MgMo$_9$Zn$_7$Al$_{18}$Ge(100) surface [P1] by r²SCAN -> surface energy 1.53 J/m²
ScVFe2 [Fm-3m], (110) surface by r²SCAN -> surface energy 1.68 J/m²